DFT results

vacancy-compensated Ca-doped Pca2₁ HfO2, Ca on 3.12% of cation sites and vacancies on 1.56% of O sites, clamped to the polar phase's (001) plane at 0% biaxial strain, in its own lowest orientation, one quasi-random Hf31CaO63 cell by r2SCAN+rVV10 -> mean Bader charge of Ca 1.58 e, mean Bader charge of Hf 2.73 e, mean Bader charge of O -1.37 e